Within rev-vdW-DF2, subsurface interstitial N under the Si-terminated NbSi2(10-12) surface (the most weakly bound atom of an adsorbed layer of 4.9 N atoms/nm² (5 per cell), with the others left on the surface, most stable site 2.15 to 4.3 Å deep) (remark: this method missed its lab check on pure metals) is found to have an energy difference ΔE with respect to N at the surface adsorption site of 1.54 eV.